{"formula": "Ru(0001) under a methylated silica monolayer that faces it with 4 methyl groups per Si8O12 cell", "case": "simplified model of a low-permittivity dielectric", "xc": "r2SCAN+rVV10", "remark": "an idealized interface", "shortest Ru-C distance [Å]": 3.26, "shortest Ru-H distance [Å]": 2.53, "shortest Ru-O distance [Å]": 5.00, "shortest Ru-Si distance [Å]": 4.94, "work function including the monolayer's own dipole [eV]": 4.14, "Bader charge of the monolayer per cell [e]": -0.09}
{"formula": "gaseous Ru(EtCp)Et", "case": "name: ethyl(ethylcyclopentadienyl)ruthenium", "xc": "ωB97X-D3(BJ)", "shortest Ru-C distance (center to ligand) [Å]": 2.051, "longest Ru-C distance (center to ligand) [Å]": 2.216, "C-Ru-EtCp angle [degrees]": 141}
{"formula": "gaseous RuCpMe(CO)2", "xc": "PBE0-D3(BJ)", "shortest Ru-C distance (centre to ligand) [Å]": 1.852, "longest Ru-C distance (centre to ligand) [Å]": 2.269, "intrinsic atomic orbital charge on the central Ru [e]": 0.65, "Bader charge on the central Ru [e]": 0.78}
{"formula": "gaseous RuCp(CO)2⁻", "case": "singlet, anion of: dicarbonyl(cyclopentadienyl)ruthenium", "xc": "ωB97X-D3(BJ)", "shortest Ru-C distance (center to ligand) [Å]": 1.827, "longest Ru-C distance (center to ligand) [Å]": 2.303, "C-Ru-C angle [degrees]": 87, "C-Ru-Cp angle [degrees]": 136}
{"formula": "gaseous Ru(allyl)I⁻", "case": "doublet, anion of: (allyl)iodoruthenium", "xc": "ωB97X-D3(BJ)", "shortest Ru-C distance (center to ligand) [Å]": 2.043, "longest Ru-C distance (center to ligand) [Å]": 2.086, "Ru-I distance [Å]": 2.654, "I-Ru-allyl angle [degrees]": 176}
{"formula": "gaseous Ru(dmbd)(CO)⁻", "case": "doublet, anion of: carbonyl(2,3-dimethylbutadiene)ruthenium", "xc": "ωB97X-D3(BJ)", "shortest Ru-C distance (center to ligand) [Å]": 1.834, "longest Ru-C distance (center to ligand) [Å]": 2.177, "C-Ru-dmbd angle [degrees]": 135}
{"formula": "gaseous Ru(CO)(CNMe)⁺", "case": "doublet, cation of: carbonyl(methyl isocyanide)ruthenium", "xc": "ωB97X-D3(BJ)", "shortest Ru-C distance (center to ligand) [Å]": 1.843, "longest Ru-C distance (center to ligand) [Å]": 1.915, "C-Ru-C angle [degrees]": 88}
{"formula": "gaseous Ru(C6H6)(chd)", "case": "name: (benzene)(1,3-cyclohexadiene)ruthenium", "xc": "ωB97X-D3(BJ)", "shortest Ru-C distance (center to ligand) [Å]": 2.115, "longest Ru-C distance (center to ligand) [Å]": 2.222, "C6H6-Ru-chd angle [degrees]": 176}